Calculated properties

r2SCAN with HSE06's shift predicts that glassy Ge₂₀Si₁₀Se₄₀Te₃₀ (remark: a learned potential made the glass; this method failed a lab check: Tauc gap, between like materials) has a theoretical Tauc gap of 1.08 eV.
r2SCAN with HSE06's shift gives glassy 96.9SiO₂-3.1Na₂O (mol%) (remark: a learned potential made the glass) a theoretical Tauc gap of 7.68 eV and a n(633 nm) of 1.471.
r2SCAN with HSE06's shift predicts that glassy Sb₂₀Ag₁₅As₁₅Se₅₀ (remark: a learned potential made the glass; this method failed a lab check: Tauc gap, between like materials) has a theoretical Tauc gap of 1.11 eV.
r2SCAN with HSE06's shift predicts that glassy 54.1PbO-8.1Bi₂O₃-10.8BaO-27TeO₂ (mol%) (remark: a learned potential made the glass) has a theoretical Tauc gap of 2.98 eV and a n(633 nm) of 2.263.
r2SCAN with HSE06's shift predicts that amorphous Hf69Ta31 oxide (remark: a learned potential made the glass) has a theoretical Tauc gap of 5.01 eV and a n(633 nm) of 2.122.
r2SCAN with HSE06's shift gives glassy Si₂₀Te₈₀ (remark: a learned potential made the glass; this method failed a lab check: Tauc gap, between like materials) a theoretical Tauc gap of 0.891 eV.
r2SCAN with HSE06's shift predicts that glassy Si₀.₆₆Al₀.₃₄O₀.₅₇₉N₀.₈₃₄ (remark: a learned potential made the glass) has a theoretical Tauc gap of 4.90 eV and a n(633 nm) of 1.872.
r2SCAN with HSE06's shift predicts that glassy 71.8HfO₂-28.2Lu₂O₃ (mol%) (remark: a learned potential made the glass) has a theoretical Tauc gap of 5.42 eV and a n(633 nm) of 2.058.
r2SCAN with HSE06's shift predicts that glassy 78.6Al₂O₃-21.4SiO₂ (mol%) (remark: a learned potential made the glass) has a theoretical Tauc gap of 5.70 eV and a n(633 nm) of 1.651.
r2SCAN with HSE06's shift predicts that amorphous Si71K29 oxide (remark: a learned potential made the glass) has a theoretical Tauc gap of 6.13 eV and a n(633 nm) of 1.468.
r2SCAN with HSE06's shift predicts that amorphous Sb30Ge13Se57 (remark: a learned potential made the glass; this method failed a lab check: Tauc gap, between like materials) has a theoretical Tauc gap of 1.26 eV.
r2SCAN with HSE06's shift gives glassy Si₀.₅Al₀.₃₆Ca₀.₁₄O₀.₆₇₂N₀.₆₇₂ (remark: a learned potential made the glass) a theoretical Tauc gap of 4.89 eV and a n(633 nm) of 1.824.